At the LDA level, HfZrRu₂Sb₂ [#115] (remark: doubtful: it includes the strain energy of another functional's geometry) shows a formation energy of -0.51 eV/atom. According to r²SCAN, Y2Ir2Cu [Immm] has a formation energy of -0.73 eV/atom. According to GGA-PBEsol, HfV2N [P4/nmm] has a formation energy of -0.95 eV/atom. At the r²SCAN level, Cu₂InGaO₄ [#12] shows a formation energy of -1.42 eV/atom. At the HSE level, Sc₂GaAl [#51] (remark: doubtful: it includes the strain energy of another functional's geometry) shows a formation energy of -0.56 eV/atom. According to LDA, HgZn2Se3 [C2] has a formation energy of -0.39 eV/atom. According to HSE, AuSn [#63] (remark: doubtful: it includes the strain energy of another functional's geometry) has a formation energy of -0.08 eV/atom. As measured, AuSn (nickel arsenide structure, P63/mmc) has a formation enthalpy of -31 kJ/mol. According to HSE, MgAgSn [#194] (remark: doubtful: it relaxed to a cell whose proportions differ from the given one's by over 8%) has a formation energy of -0.07 eV/atom.